Simulation summary

[DFT (r2SCAN)] BaCuSi2O6 in I41/acd: largest atom-resolved magnetic moment = 0.67 μ_B, magnetization = 0.00 T, energy by which FM order is favored over the best competing order = -6 meV per magnetic atom
[r2SCAN+rVV10] Cr2Sn2S5 in P-1, #2 (remark: the magnetic order is undecided): largest atom-resolved magnetic moment = 2.68 μ_B, magnetization = 0.00 T, abs((N_↑ − N_↓)/(N_↑ + N_↓)) at EF = 0.00 %, energy by which FM order is favored over the best competing order = -21 meV per magnetic atom
[r2SCAN+rVV10] Ni2GaAlS5 in C2/m, #12: largest atom-resolved magnetic moment = 1.39 μ_B, magnetization = 0.04 T
[DFT (r2SCAN)] Fe6Co2Al in R-3, #148: largest atom-resolved magnetic moment = 2.72 μ_B, magnetization = 2.11 T, abs((N_↑ − N_↓)/(N_↑ + N_↓)) at EF = 19 %, energy by which FM order is favored over the best competing order = 290 meV per magnetic atom
[DFT (r2SCAN)] BaMnZn2GeAs in Cmcm, #63: largest atom-resolved magnetic moment = 3.94 μ_B, magnetization = 0.00 T, abs((N_↑ − N_↓)/(N_↑ + N_↓)) at EF = 0.00 %, energy by which FM order is favored over the best competing order = -409 meV per magnetic atom
[DFT (r2SCAN)] GeRuSiO6 in P2_1, #4: largest atom-resolved magnetic moment = 1.08 μ_B, magnetization = 0.00 T, abs((N_↑ − N_↓)/(N_↑ + N_↓)) at EF = 0.00 %
[hybrid DFT (HSE06)] Rb2CrSe2 in Immm, #71: largest atom-resolved magnetic moment = 3.57 μ_B, magnetization = 0.00 T, energy by which FM order is favored over the best competing order = -1 meV per magnetic atom
[r2SCAN+U+rVV10] CoWO3(SeO4) in P2_1, #4: largest atom-resolved magnetic moment = 2.54 μ_B, magnetization = 0.00 T, energy by which FM order is favored over the best competing order = -14 meV per magnetic atom
[r2SCAN+rVV10] FeCoRhSbAs4 in P2_1/c, #14: largest atom-resolved magnetic moment = 2.13 μ_B, magnetization = 0.00 T, abs((N_↑ − N_↓)/(N_↑ + N_↓)) at EF = 0.00 %, energy by which FM order is favored over the best competing order = -10 meV per magnetic atom
[r2SCAN+U+rVV10] K2VO(SeO4)2 in P2_12_12_1, #19 (remark: the magnetic order is undecided): largest atom-resolved magnetic moment = 0.73 μ_B, magnetization = 0.05 T, energy by which FM order is favored over the best competing order = 0.0 meV per magnetic atom
[r2SCAN+U] Lu2NiO4 in P21: largest atom-resolved magnetic moment = 1.67 μ_B, magnetization = 0.00 T, energy by which FM order is favored over the best competing order = -39 meV per magnetic atom
[r2SCAN+U] CuZnNiO3 in P-1: largest atom-resolved magnetic moment = 1.68 μ_B, magnetization = 0.00 T, energy by which FM order is favored over the best competing order = -16 meV per magnetic atom
[DFT (r2SCAN)] Fe3CoAl6 in P4/mmm (remark: the magnetic order is undecided): largest atom-resolved magnetic moment = 2.05 μ_B, magnetization = 0.10 T, abs((N_↑ − N_↓)/(N_↑ + N_↓)) at EF = 55 %, energy by which FM order is favored over the best competing order = -3 meV per magnetic atom
[r2SCAN+rVV10] CoTiMoS6 in Pm: largest atom-resolved magnetic moment = 1.12 μ_B, abs((N_↑ − N_↓)/(N_↑ + N_↓)) at EF = 54 %
[DFT-PBEsol] Mn3Ni2Be20Al5 in C2, #5: largest atom-resolved magnetic moment = 1.29 μ_B, magnetization = 0.17 T, abs((N_↑ − N_↓)/(N_↑ + N_↓)) at EF = 92 %, energy by which FM order is favored over the best competing order = 38 meV per magnetic atom
[r2SCAN+rVV10] TiMoCo2Ge2 in Pmn2_1, #31 (remark: the magnetic order is undecided): largest atom-resolved magnetic moment = 0.46 μ_B, magnetization = 0.00 T, abs((N_↑ − N_↓)/(N_↑ + N_↓)) at EF = 0.00 %, energy by which FM order is favored over the best competing order = -2 meV per magnetic atom
[hybrid DFT (HSE06)] Y2Mn2O5 in Pnnm: largest atom-resolved magnetic moment = 4.08 μ_B, magnetization = 0.00 T, energy by which FM order is favored over the best competing order = -60 meV per magnetic atom
[r2SCAN+U] NiFeHTeO6 in P1, #1: largest atom-resolved magnetic moment = 3.95 μ_B, magnetization = 0.35 T, energy by which FM order is favored over the best competing order = -37 meV per magnetic atom
[r2SCAN+U] Zn3CoO4 in Pmc2_1, #26: largest atom-resolved magnetic moment = 2.47 μ_B, magnetization = 0.00 T, energy by which FM order is favored over the best competing order = -29 meV per magnetic atom
[DFT (r2SCAN)] Sn5C in R-3m: largest atom-resolved magnetic moment = 0.19 μ_B, magnetization = 0.00 T, abs((N_↑ − N_↓)/(N_↑ + N_↓)) at EF = 0.00 %, energy by which FM order is favored over the best competing order = -9 meV per magnetic atom
[r2SCAN+rVV10] LuMgTiH7 in P4mm, #99: largest atom-resolved magnetic moment = 0.66 μ_B, magnetization = 0.00 T, abs((N_↑ − N_↓)/(N_↑ + N_↓)) at EF = 0.00 %, energy by which FM order is favored over the best competing order = -73 meV per magnetic atom
[r2SCAN+U] SrNi2O4 in P2_1/m, #11: largest atom-resolved magnetic moment = 1.65 μ_B, magnetization = 0.00 T, energy by which FM order is favored over the best competing order = -2 meV per magnetic atom
[hybrid DFT (HSE06)] Li4Mn3Cr(PO4)4 in Pm, #6 (remark: the magnetic order is undecided): largest atom-resolved magnetic moment = 4.25 μ_B, magnetization = 0.04 T, energy by which FM order is favored over the best competing order = -12 meV per magnetic atom
[r2SCAN+U] Ca3Co2O5 in P-3m1, #164: largest atom-resolved magnetic moment = 2.63 μ_B, magnetization = 0.00 T, energy by which FM order is favored over the best competing order = -49.1 meV per magnetic atom